Calculated properties

Pt solute atom at the [001] symmetric tilt Σ5 (210) grain boundary in face-centred cubic Ir, solute concentration at the boundary of 1 atom/0.83 nm² by r2SCAN meta-GGA (remark: this method missed its lab check) → impurity segregation energy from substitutional solution in bulk iridium, energetically most favourable site (negative if bound) -0.50 eV
W at the coincidence interface of Ir(111) with N-terminated wurtzite AlN(000-1), one solute atom per 0.77 nm², matched at 4:3 surface cells, rotated by 30°, AlN strained by 1% and 1% by DFT (PBEsol) (remark: not checked against measurements; an idealized interface, with no sites tried inside the AlN) → impurity segregation energy from substitutional solution in bulk iridium, energetically most favourable site (negative if bound) -0.10 eV